DFT results

AgCuAl6 (Pmmm), nickel-on-copper substitution, 1 in every 4 substituted
functional: GGA-PBE
remark: doubtful
mean density of states in a window of roughly ±0.4 eV centred on EF: 0.324 states/eV per atom